{"formula": "NiSiY", "sg": "Pnma, No. 62", "xc": "DFT-r2SCAN", "formation energy [eV/atom]": -0.83}
{"formula": "Br6Hf2I", "sg": "P-1, No. 2", "xc": "vdW-DF-cx", "formation energy [eV/atom]": -1.26}
{"formula": "LiTe2Ti", "sg": "P-3m1, No. 164", "xc": "r2SCAN+rVV10", "remark": "the magnetic order is undecided", "largest atomic moment [μB]": 0.92, "magnetisation [T]": 0.12, "size of the spin polarisation at Fermi level [%]": 99, "lead of parallel spins over the best other order [meV per magnetic atom]": 2}
{"formula": "Si: the Si(001) surface with 1 Cl, 1 P, 1 Si and 2 H added, structure b3694f", "xc": "PBEsol", "energy from the start [eV]": -3.29}
{"formula": "Al2Be3Pd", "sg": "R-3m, No. 166", "xc": "DFT-r2SCAN", "density [g/cm³]": 4.50, "energy above competing phases [meV/atom]": 68, "cohesive energy [eV/atom]": 4.08, "states at Fermi level [per eV per atom]": 0.25}
{"formula": "Ruddlesden-Popper SrLa2Al2O7", "sg": "I4/mmm", "case": "gap: HSE06, wavelength: 589, thickness: 500", "xc": "r2SCAN with independent particles and HSE06's gap, at long wavelengths", "long-wave refractive index by independent particles": 1.95, "long-wave birefringence by independent particles": 0.025}
{"formula": "BeCuSe2Tl", "sg": "Cmme, No. 67", "xc": "DFT-r2SCAN", "computed band gap [eV]": 1.05}
{"formula": "thenardite-type cadmium orthosilicate", "xc": "DFT-HSE06", "computed least direct gap [eV]": 3.36}